DFT results

Q: What does PBEsol give for BaAg2 in Imma, No. 74?
A: The magnetization M is 0.00 Bohr magnetons per atom.

Task: estimate the r2SCAN result for Sr3(BO3)2 in R-3c, No. 167.
Answer: magnetization M 0.00 Bohr magnetons per atom

Q: What does r2SCAN give for Tb2ThAl6 in P-3m1, No. 164 (remark: 4f moments left out)?
A: The magnetization M is 0.00 Bohr magnetons per atom.

Task: estimate the r2SCAN result for Al2H3F3 in R-3, No. 148.
Answer: magnetization M 0.00 Bohr magnetons per atom

Q: What does HSE06+D3 give for YOAt in R-3m?
A: The magnetization M is 0.00 Bohr magnetons per atom.

Task: estimate the r2SCAN result for Sc3NiGa in C2/m, No. 12.
Answer: magnetization M 0.15 Bohr magnetons per atom

Q: What does r2SCAN+rVV10 give for Gd2GeCl2 in P-3m1?
A: The magnetization M is 0.00 Bohr magnetons per atom.

Task: estimate the PBE result for CsCl-type CoBe.
Answer: magnetization M 0.18 Bohr magnetons per atom

Q: What does r2SCAN+rVV10 give for double perovskite Cs2NaTbCl6 (remark: 4f moments left out)?
A: The magnetization M is 0.00 Bohr magnetons per atom.

Task: estimate the r2SCAN result for LiBO2 in Pna2_1, No. 33.
Answer: magnetization M 0.00 Bohr magnetons per atom

Task: estimate the PBEsol result for HoPtCuSi2 in P4/nmm, No. 129 (remark: 4f moments left out).
Answer: magnetization M 0.00 Bohr magnetons per atom

Task: estimate the r2SCAN result for InNbTeO5(TeO3) in Pca21.
Answer: magnetization M 0.00 Bohr magnetons per atom

Task: estimate the r2SCAN result for K4MgCdO4 in I222, No. 23.
Answer: magnetization M 0.00 Bohr magnetons per atom

Task: estimate the r2SCAN result for YAcUO6 in P3m1, No. 156.
Answer: magnetization M 0.00 Bohr magnetons per atom

Q: What does r2SCAN+rVV10 give for Cs2NaYCl6 in Fm-3m, No. 225?
A: The magnetization M is 0.00 Bohr magnetons per atom.

Task: estimate the HSE06+D3 result for SnS2 in R-3m, No. 166.
Answer: magnetization M 0.00 Bohr magnetons per atom

Q: What does r2SCAN give for Ca3GeO5 in P4/nmm?
A: The magnetization M is 0.00 Bohr magnetons per atom.

Task: estimate the r2SCAN result for SrBiO2I in Cmcm, No. 63.
Answer: magnetization M 0.00 Bohr magnetons per atom

Q: What does r2SCAN give for Sr2PdAu in P2_1/m, No. 11?
A: The magnetization M is 0.00 Bohr magnetons per atom.

Task: estimate the r2SCAN result for NiCuSn2 in P-3m1, No. 164.
Answer: magnetization M 0.00 Bohr magnetons per atom

Task: estimate the r2SCAN result for Sc3Ni4Sn3 in P3m1, No. 156.
Answer: magnetization M 0.00 Bohr magnetons per atom

Task: estimate the PBE result for Lu2AsTe in R-3m.
Answer: magnetization M 0.00 Bohr magnetons per atom

Task: estimate the r2SCAN result for K3Bi4Te8 in R-3m, No. 166.
Answer: magnetization M 0.00 Bohr magnetons per atom

Q: What does r2SCAN give for BiCd2O2(PO4) in Cmc2_1, No. 36?
A: The magnetization M is 0.00 Bohr magnetons per atom.